Simulation summary

Crystal	Symmetry	System	Functional	Remark	E_vac − E_CBM [eV]	experiment
TaMoReSe₆	-	freestanding sheet	r2SCAN meta-GGA	-	4.3	-
(110) Cs₂SrSn₂S₄ surface	C2/m, #12	7.9 Å film	HISS+SOC	-	2.1	-
Fe₂PVO₇	-	(010) slab, about 8 Å thick ({11-20} on the underlying hexagonal axes), with S for the outermost O	HSE06 hybrid DFT	-	4.8	-
SbAsO₃	P2₁/c, #14	freestanding sheet, 2 layers	rVV10	-	2.5	-
(001) Rb₂GeBr₂I₂ surface	I4/mmm, #139	9.1 Å film	DFT (PBEsol)	-	3.5	-
rutile SnO2	P42/mnm	(101) surface, 8.0 Å film	r²SCAN+SOC	-	6.1	SnO2 (P42/mnm): electron affinity 4.8 eV
Cs2KInCl6	Fm-3m	(110) surface, 15.4 Å film	HSE06 hybrid DFT	-	2.6	-
(001) PbS₂ surface	Pnnm, #58	10.9 Å film	HSE06 hybrid DFT	-	3.6	-
(101) Rb₂PoCl₆ surface	I4/m, #87	17.9 Å film	BEEF-vdW	-	3.5	-
BaZrN2	P4/nmm	(100) surface, 4.1 Å film	HSE06 hybrid DFT	-	1.2	-
WMoSSe₃	P2/m, #10	freestanding sheet, 1 layer	MS1	doubtful	3.6	-
MnGeO3	C2/c	(001) surface, 5.2 Å film	r2SCAN meta-GGA	not the ground state	3.6	-
TiCl₂	R3m, #160	freestanding sheet, 2 layers	r²SCAN+rVV10	-	3.4	-
MgPbSSe	P-6m2	(11-20) surface, 8.0 Å film	SCAN	-	3.5	-
(100) Cs₂CuMnCl₆ surface	I4/mmm, #139	10.8 Å film	r²SCAN+rVV10	-	5.8	-
(010) Ga₅PAs₂Sb₂ surface	Cm, #8	4.1 Å film	HSE06 hybrid DFT	-	3.5	-
(010) BaO₃ surface	Aea2, #41	10.7 Å film	r²SCAN+D3(BJ)	-	1.6	-
(010) VCoNi₂Si₅ surface	Imm2, #44	3.8 Å film	r2SCAN meta-GGA	-	4.5	-
(110) Ca₃SnSe₄ surface	P4/mmm, #123	11.8 Å film	DFT-LDA	-	2.8	-
(100) TlSe-type KInS₂ surface	I4/mcm, #140	15.4 Å film	r2SCAN meta-GGA	-	3.5	-
LaAgF4	P4/mmm	(101) surface, 13.2 Å film	r2SCAN meta-GGA	-	2.9	-
InGa₂TeSe₂	Cm, #8	freestanding sheet, 2 layers	rVV10	doubtful	4.5	-
Pd₂GeO₆	C2/m, #12	freestanding sheet, 3 layers	DFT (PBEsol)	-	6.5	-
(100) Hg₂SnSiAs₄ surface	I4̄, #82	12.0 Å film	DFT (PBEsol)	-	4.4	-
(010) SrAuSbTe₃ surface	P2₁/m, #11	4.4 Å film	HSE06 hybrid DFT	-	3.9	-
(010) ScBi₃Se₆ surface	P2₁/m, #11	8.0 Å film	DFT-LDA	-	4.7	-
PbPo	Fm-3m	(001) surface, 6.6 Å film	r2SCAN meta-GGA	-	3.3	-
(110) ordered Ga₀.₅In₀.₅As surface	Pmc2₁, #26	7.2 Å film	sX-LDA	-	4.1	-
Bi₂O₂BrI	P4mm, #99	freestanding sheet, 2 layers	r2SCAN meta-GGA	doubtful	5.0	-
Ga2BiSbO8	Cmmm	(010) surface, 10.0 Å film	HSE06 hybrid DFT	-	6.8	-
(112̄0) RbNaHg₂Br₆ surface	R3̄, #148	7.1 Å film	DFT (PBEsol)	doubtful: the cells may differ in a second way, such as a distortion that only some of them made, so their differences needn't come from the stated change	4.1	-
LaBr₃	-	(0001) slab, about 11 Å thick	DFT-LDA	-	3.6	-